* In7P2Sb5 (Cm), neutral P vacancy (site 2 of 2), 42-atom cell, from the pure elements: MS1 (remark: doubtful: it includes the strain energy of another functional's geometry) formation energy 1.99 eV
* ordered Zr0.5Ti0.5Sb (P21), V_Zr^{×}, 32-atom host supercell, chemical potentials taken from the elemental phases: HSE06 (remark: doubtful: it includes the strain energy of another functional's geometry) formation energy 2.95 eV